| formula | symmetry | case | theory | vacuum work function [eV] |
|---|---|---|---|---|
| trigonal Zr2N(10-10) slab | P-3m1, #164 | slab thickness = 8.5 Å | v2-sregTM | 3.31 |